First-principles data

RPBE//rev-vdW-DF2 predicts that the reaction CoF2* → CoF* + F* on Co(0001) has a forward activation barrier from the adsorbed reactant of 0.27 eV. rev-vdW-DF2 predicts that O abstraction from adsorbed cyclo[CH(O)CHCHCHCH] by the Mo(110) surface to form Cp(ads) and O(ads) (remark: this method missed its lab check) has a forward activation barrier from the adsorbed reactant of 0.22 eV. r²SCAN+rVV10//rev-vdW-DF2 gives decomposition of adsorbed CCHCC to adsorbed CHC and adsorbed C2 on the Ru(10-15) surface (remark: the same calculation in rev-vdW-DF2 missed its lab check) a forward activation barrier from the adsorbed reactant of 0.62 eV. rev-vdW-DF2 predicts that the reaction CC(O)CHCO* → CHC(C)O* + CO* on Rh(211) (remark: this method missed its lab check) has a forward activation barrier from the adsorbed reactant of 0.51 eV. RPBE//rev-vdW-DF2 gives the elementary step COH* → OH* + C* on CoAl(110) with mixed Al/Co termination a forward activation barrier from the adsorbed reactant of 1.05 eV. rev-vdW-DF2 gives Si<sub>3</sub>H<sub>8</sub>(a) → SiH<sub>3</sub>SiH<sub>2</sub>SiH<sub>2</sub>(a) + H(a) on the Si-terminated (112) face of the tetragonal polymorph of MoSi<sub>2</sub> (remark: this method missed its lab check) a forward activation barrier from the adsorbed reactant of 0.30 eV and an E<sub>TS</sub> − E(gas-phase reactant) of -0.24 eV. rev-vdW-DF2 gives the formation of TiCl<sub>2</sub>* and an adsorbed chlorine atom from TiCl<sub>3</sub>* on silicon-terminated C49-type TiSi<sub>2</sub>(021) (Miller indices for a < c < b) (remark: this method missed its lab check; the surface itself rearranges) a forward activation barrier from the adsorbed reactant of 0.45 eV. rev-vdW-DF2 predicts that the reaction Cu(hfac)* → Cu(CF3C(O)CC(CF3)O)* + H* on Cu(111) (hfac: hexafluoroacetylacetonate) (remark: this method missed its lab check) has a forward activation barrier from the adsorbed reactant of 2.49 eV.